When the aqueous conversion of [Co(C2O4)(OH)(H2O)3]⁻ (octahedral, quartet, ligand bound by 2 carboxyl O) to [Co(C2O4)(OH)(H2O)]⁻ (tetrahedral, quartet, ligand bound by 2 carboxyl O) (balanced by liquid water; ligand, in any protonation state: oxalate) is calculated with ωB97M-V/SMD//B3LYP-D4 with no outer waters (remark: not checked against measurements), the standard Gibbs free energy change at 25 °C is 10.3 kJ/mol.
When the aqueous conversion of [Co(HO2)3(H2O)3]⁻ (octahedral, quartet, ligand bound by 3 O, protonated at O ×3) to [Co(HO2)3(H2O)2]⁻ (trigonal bipyramidal, quartet, ligand bound by 3 O, protonated at O ×3) (balanced by liquid water; ligand, in any protonation state: peroxide) is calculated with PBE0-D3(BJ)/SMD//B3LYP-D4 with no outer waters (remark: not checked against measurements), the standard Gibbs free energy change at 25 °C is -22.7 kJ/mol.
We ran ωB97M-V/SMD//B3LYP-D4 with no outer waters on the aqueous conversion of [Bi(C2H5NO2)(OH)(H2O)3]²⁺ (distorted pentagonal pyramidal, singlet, ligand bound by 2 carboxyl O, protonated at amine N) to [Bi(C2H5NO2)(OH)(H2O)3]²⁺ (square pyramidal, singlet, ligand bound by 1 carboxyl O, protonated at amine N) (ligand, in any protonation state: glycinate) (remark: not checked against measurements) and found that its standard Gibbs free energy change at 25 °C is 8.2 kJ/mol.
We ran ωB97M-V/SMD//B3LYP-D4 with no outer waters on the aqueous conversion of [MoO2(C2HO4)2(H2O)2] (distorted octahedral, singlet, ligand bound by 2 carboxyl O, protonated at carboxyl O ×2) to [MoO2(C2HO4)2] (octahedral, singlet, ligand bound by 4 carboxyl O, protonated at carboxyl O ×2) (balanced by liquid water; ligand, in any protonation state: oxalate) (remark: not checked against measurements) and found that its standard Gibbs free energy change at 25 °C is -26.4 kJ/mol.
We ran ωB97M-V/SMD//B3LYP-D4 with 12 explicit outer waters and a learned potential's vibrations on the aqueous conversion of [Ta(C4H3O6)(OH)3]⁻ (octahedral, singlet, ligand bound by 1 alcohol O and 2 carboxyl O, protonated at alcohol O) to [Ta(C4H4O6)(OH)4]⁻ (octahedral, singlet, ligand bound by 1 alcohol O and 1 carboxyl O, protonated at alcohol O and carboxyl O) (balanced by liquid water; ligand, in any protonation state: L-tartrate) (remark: not checked against measurements; unsure by about 10 kJ/mol) and found that its standard Gibbs free energy change at 25 °C is 19.0 kJ/mol.
When the aqueous conversion of [Ge(H2O)4]²⁺ (distorted seesaw, singlet) to [Ge(H2O)5]²⁺ (square pyramidal, singlet) (any H2O consumed or released counted as liquid water) is calculated with LC-ωPBE-D3(BJ)/SMD//B3LYP-D4 with no outer waters (remark: not checked against measurements), the standard Gibbs free energy change at 25 °C is 15.4 kJ/mol.
When the aqueous conversion of [Fe(C6H5N3)(H2O)5]³⁺ (octahedral, sextet, ligand bound by 1 ring N, protonated at ring N) to [Fe(C6H5N3)(H2O)6]³⁺ (capped trigonal prismatic, sextet, ligand bound by 1 ring N, protonated at ring N) (balanced by liquid water; ligand, in any protonation state: benzotriazole) is calculated with LC-ωPBE-D3(BJ)/SMD//B3LYP-D4 with no outer waters (remark: not checked against measurements), the standard Gibbs free energy change at 25 °C is 42.6 kJ/mol.
We ran PBE0-D3(BJ)/SMD//B3LYP-D4 with no outer waters on the aqueous conversion of [Cu(C6H5O2)(H2O)3]⁺ (square pyramidal, doublet, ligand bound by 1 phenolic O and 1 phenolic OH, protonated at coordinated phenolic O) to [Cu(C6H5O2)(H2O)5]⁺ (octahedral, doublet, ligand bound by 1 phenolic O, protonated at phenolic O) (balanced by liquid water; ligand, in any protonation state: catecholate) (remark: not checked against measurements) and found that its standard Gibbs free energy change at 25 °C is 10.5 kJ/mol.
We ran PBE0-D3(BJ)/SMD//B3LYP-D4 with no outer waters on the aqueous conversion of [Mg(SO4)(H2O)5] (octahedral, singlet, ligand bound by 1 sulfuryl O) to [Mg(SO4)(H2O)4] (octahedral, singlet, ligand bound by 2 sulfuryl O) (balanced by liquid water; ligand, in any protonation state: sulfate) (remark: not checked against measurements) and found that its standard Gibbs free energy change at 25 °C is 11.3 kJ/mol.
We ran ωB97M-V/SMD//B3LYP-D4 with no outer waters on the aqueous conversion of [Mn(C3H4N2)(H2O)5]²⁺ (octahedral, sextet, ligand bound by 1 ring N, protonated at ring N) to [Mn(C3H4N2)(H2O)6]²⁺ (pentagonal bipyramidal, sextet, ligand bound by 1 ring N, protonated at ring N) (balanced by liquid water; ligand, in any protonation state: imidazole) (remark: not checked against measurements) and found that its standard Gibbs free energy change at 25 °C is 14.5 kJ/mol.
When the aqueous conversion of [Fe(NO3)(OH)(H2O)4]⁺ (octahedral, sextet, ligand bound by 1 O) to [Fe(NO3)(OH)(H2O)3]⁺ (octahedral, sextet, ligand bound by 2 O) (balanced by liquid water; ligand, in any protonation state: nitrate) is calculated with ωB97M-V/SMD//B3LYP-D4 with no outer waters (remark: not checked against measurements; a structure keeps a stray imaginary mode), the standard Gibbs free energy change at 25 °C is -1.0 kJ/mol.
We ran r²SCAN-D4/SMD//B3LYP-D4 with no outer waters on the aqueous conversion of C10H17N2O8⁺ (singlet, protonated at amine N ×2 and carboxyl O ×3) to C10H17N2O8⁺ (singlet, protonated at amine N and carboxyl O ×4) (ligand, in any protonation state: ethylenediaminetetraacetate) (remark: not checked against measurements) and found that its standard Gibbs free energy change at 25 °C is 2.3 kJ/mol.
When the aqueous conversion of [Al(HSO3)(OH)(H2O)4]⁺ (octahedral, singlet, ligand bound by 1 O, protonated at O) to [Al(SO3)(H2O)5]⁺ (octahedral, singlet, ligand bound by 1 O) (balanced by liquid water; ligand, in any protonation state: sulfite) is calculated with LC-ωPBE-D3(BJ)/SMD//B3LYP-D4 with no outer waters (remark: not checked against measurements), the standard Gibbs free energy change at 25 °C is -0.7 kJ/mol.
We ran PBE0-D3(BJ)/SMD//B3LYP-D4 with no outer waters on the aqueous conversion of [CaF(H2O)7]⁺ (dodecahedral, singlet) to [CaF(H2O)6]⁺ (pentagonal bipyramidal, singlet) (balanced by liquid water) (remark: not checked against measurements) and found that its standard Gibbs free energy change at 25 °C is -4.3 kJ/mol.
We ran ωB97M-V/SMD//B3LYP-D4 with no outer waters on the aqueous conversion of [Cu(C2H3N)(H2O)3]⁺ (distorted tetrahedral, singlet, ligand bound by 1 N) to [Cu(C2H3N)(H2O)]⁺ (linear, singlet, ligand bound by 1 N) (balanced by liquid water; ligand, in any protonation state: acetonitrile) (remark: not checked against measurements) and found that its standard Gibbs free energy change at 25 °C is -1.6 kJ/mol.
When the aqueous conversion of [In(C3H5NO2S)(H2O)4]⁺ (distorted octahedral, singlet, ligand bound by 1 amine N and 1 thiol S) to [In(C3H5NO2S)(H2O)5]⁺ (pentagonal bipyramidal, singlet, ligand bound by 1 amine N and 1 thiol S) (balanced by liquid water; ligand, in any protonation state: L-cysteinate) is calculated with LC-ωPBE-D3(BJ)/SMD//B3LYP-D4 with no outer waters (remark: not checked against measurements), the standard Gibbs free energy change at 25 °C is 32.2 kJ/mol.
When the aqueous conversion of [In(C6H5N3)(H2O)5]³⁺ (octahedral, singlet, ligand bound by 1 ring N, protonated at ring N) to [In(C6H5N3)(H2O)7]³⁺ (square antiprismatic, singlet, ligand bound by 1 ring N, protonated at ring N) (balanced by liquid water; ligand, in any protonation state: benzotriazole) is calculated with ωB97M-V/SMD//B3LYP-D4 with no outer waters (remark: not checked against measurements), the standard Gibbs free energy change at 25 °C is 32.1 kJ/mol.
When the aqueous conversion of [Cu(CH4N2O)(H2O)2]⁺ (distorted T-shaped, singlet, ligand bound by 1 carbonyl O) to [Cu(CH4N2O)(H2O)3]⁺ (tetrahedral, singlet, ligand bound by 1 amide N) (balanced by liquid water; ligand, in any protonation state: urea) is calculated with LC-ωPBE-D3(BJ)/SMD//B3LYP-D4 with no outer waters (remark: not checked against measurements), the standard Gibbs free energy change at 25 °C is 20.3 kJ/mol.
We ran ωB97M-V/SMD//B3LYP-D4 with 12 explicit outer waters and a learned potential's vibrations on the aqueous conversion of [Sb(C2H3O2)(OH)2(H2O)] (square pyramidal, singlet, ligand bound by 2 carboxyl O) to [Sb(C2H3O2)(OH)2(H2O)2] (square pyramidal, singlet, ligand bound by 1 carboxyl O) (balanced by liquid water; ligand, in any protonation state: acetate) (remark: not checked against measurements; unsure by about 10 kJ/mol) and found that its standard Gibbs free energy change at 25 °C is 13.0 kJ/mol.
We ran PBE0-D3(BJ)/SMD//B3LYP-D4 with no outer waters on the aqueous conversion of [Sb(NH2OH)(OH)3] (seesaw, singlet, ligand bound by 1 amine N, protonated at O on N) to [Sb(NH2O)(OH)2] (trigonal pyramidal, singlet, ligand bound by 1 O on N) (balanced by liquid water; ligand, in any protonation state: hydroxylamine) (remark: not checked against measurements) and found that its standard Gibbs free energy change at 25 °C is 1.7 kJ/mol.
When the aqueous conversion of [MoO3(C2H4NO2)(H2O)]⁻ (distorted octahedral, singlet, ligand bound by 1 amine N and 1 carboxyl O) to [MoO3(C2H4NO2)]⁻ (trigonal bipyramidal, singlet, ligand bound by 1 amine N and 1 carboxyl O) (balanced by liquid water; ligand, in any protonation state: glycinate) is calculated with LC-ωPBE-D3(BJ)/SMD//B3LYP-D4 with no outer waters (remark: not checked against measurements), the standard Gibbs free energy change at 25 °C is -9.2 kJ/mol.
When the aqueous conversion of [Zr(H2PO4)(OH)(H2O)6]²⁺ (dodecahedral, singlet, ligand bound by 1 phosphoryl O, protonated at phosphoryl O ×2) to [Zr(H2PO4)(OH)(H2O)5]²⁺ (pentagonal bipyramidal, singlet, ligand bound by 1 phosphoryl O, protonated at phosphoryl O ×2) (balanced by liquid water; ligand, in any protonation state: phosphate) is calculated with ωB97M-V/SMD//B3LYP-D4 with no outer waters (remark: not checked against measurements), the standard Gibbs free energy change at 25 °C is 1.7 kJ/mol.
We ran ωB97M-V/SMD//B3LYP-D4 with no outer waters on the aqueous conversion of [MnCl(OH)(H2O)4] (octahedral, sextet) to [MnCl(OH)(H2O)3] (trigonal bipyramidal, sextet) (any H2O consumed or released counted as liquid water) (remark: not checked against measurements; a structure keeps a stray imaginary mode) and found that its standard Gibbs free energy change at 25 °C is -15.3 kJ/mol.
When the aqueous conversion of [Ta(C3H6NO3)(OH)4] (octahedral, singlet, ligand bound by 1 alcohol O and 1 carboxyl O, protonated at amine N) to [Ta(C3H5NO3)(OH)3] (octahedral, singlet, ligand bound by 1 alcohol O, 1 amine N and 1 carboxyl O) (balanced by liquid water; ligand, in any protonation state: L-serinate) is calculated with ωB97M-V/SMD//B3LYP-D4 with 12 explicit outer waters and a learned potential's vibrations (remark: not checked against measurements; unsure by about 10 kJ/mol), the standard Gibbs free energy change at 25 °C is 22.0 kJ/mol.
When the aqueous conversion of [TiO(OH)4]²⁻ (distorted square pyramidal, singlet) to [Ti(OH)6]²⁻ (octahedral, singlet) (any H2O consumed or released counted as liquid water) is calculated with PBE0-D3(BJ)/SMD//B3LYP-D4 with no outer waters (remark: not checked against measurements), the standard Gibbs free energy change at 25 °C is 25.0 kJ/mol.
We ran ωB97M-V/SMD//B3LYP-D4 with no outer waters on the aqueous conversion of [Al(C6H4O2)2(H2O)2]⁻ (octahedral, singlet, ligand bound by 4 phenolic O) to [Al(C6H4O2)2(H2O)]⁻ (trigonal bipyramidal, singlet, ligand bound by 4 phenolic O) (balanced by liquid water; ligand, in any protonation state: catecholate) (remark: not checked against measurements) and found that its standard Gibbs free energy change at 25 °C is -0.4 kJ/mol.
When the aqueous conversion of [Si(C6H6O7)(OH)2(H2O)] (trigonal bipyramidal, singlet, ligand bound by 1 alcohol O and 1 carboxyl O, protonated at carboxyl O ×2) to [Si(C6H7O7)(OH)3] (tetrahedral, singlet, ligand bound by 1 alcohol O, protonated at carboxyl O ×3) (balanced by liquid water; ligand, in any protonation state: citrate) is calculated with ωB97M-V/SMD//B3LYP-D4 with no outer waters (remark: not checked against measurements), the standard Gibbs free energy change at 25 °C is 3.5 kJ/mol.
When the aqueous conversion of [WO3(OH)]⁻ (tetrahedral, singlet) to [WO2(OH)3]⁻ (trigonal bipyramidal, singlet) (any H2O consumed or released counted as liquid water) is calculated with PBE0-D3(BJ)/SMD//B3LYP-D4 with no outer waters (remark: not checked against measurements), the standard Gibbs free energy change at 25 °C is 23.8 kJ/mol.
We ran LC-ωPBE-D3(BJ)/SMD//B3LYP-D4 with no outer waters on the aqueous conversion of [Zr(NH2O)(OH)(H2O)5]²⁺ (distorted dodecahedral, singlet, ligand bound by 1 O on N and 1 amine N) to [Zr(NH2OH)(OH)2(H2O)4]²⁺ (pentagonal bipyramidal, singlet, ligand bound by 1 O on N, protonated at amine N) (balanced by liquid water; ligand, in any protonation state: hydroxylamine) (remark: not checked against measurements) and found that its standard Gibbs free energy change at 25 °C is 3.5 kJ/mol.
When the aqueous conversion of [Fe(C2H4NO2)2(H2O)2]⁺ (octahedral, sextet, ligand bound by 2 amine N and 2 carboxyl O) to [Fe(C2H4NO2)(C2H5NO2)(OH)(H2O)2]⁺ (octahedral, sextet, ligand bound by 1 amine N and 2 carboxyl O, protonated at amine N) (balanced by liquid water; ligand, in any protonation state: glycinate) is calculated with ωB97M-V/SMD//B3LYP-D4 with 12 explicit outer waters and a learned potential's vibrations (remark: not checked against measurements; unsure by about 10 kJ/mol), the standard Gibbs free energy change at 25 °C is 13.0 kJ/mol.
We ran ωB97M-V/SMD//B3LYP-D4 with no outer waters on the aqueous conversion of [B(C4H4O6)(OH)] (trigonal planar, singlet, ligand bound by 2 alcohol O, protonated at carboxyl O ×2) to [B(C4H4O6)(OH)(H2O)] (tetrahedral, singlet, ligand bound by 1 alcohol O and 1 carboxyl O, protonated at alcohol O and carboxyl O) (balanced by liquid water; ligand, in any protonation state: L-tartrate) (remark: not checked against measurements) and found that its standard Gibbs free energy change at 25 °C is 7.3 kJ/mol.
When the aqueous conversion of [Zn(P2O7)(H2O)4]²⁻ (octahedral, singlet, ligand bound by 2 phosphoryl O) to [Zn(P2O7)(H2O)3]²⁻ (trigonal bipyramidal, singlet, ligand bound by 2 phosphoryl O) (balanced by liquid water; ligand, in any protonation state: pyrophosphate) is calculated with ωB97M-V/SMD//B3LYP-D4 with no outer waters (remark: not checked against measurements), the standard Gibbs free energy change at 25 °C is 4.8 kJ/mol.